Simulation summary

DFT-r2SCAN run on amorphous InGaZnO4 (a-InGaZnO4), O atom (bonded to 2 In and 1 Ga; 3.99 Å from the defect) at an O vacancy (charge 0; the missing O was bonded to 1 Ga and 3 Zn; nearest metals Ga at 1.5 Å, Zn at 1.5 Å, Zn at 2.6 Å, Zn at 2.7 Å and Ga at 3.6 Å) (remark: not checked against measurements; a learned potential made the glass; with the core hole its sign may differ) finished: initial-state O 1s core-level binding energy shift relative to the O average in the defect-free film = -0.09 eV, initial-state chemical shift of the O 1s XPS binding energy from the same atom's defect-free value = -0.03 eV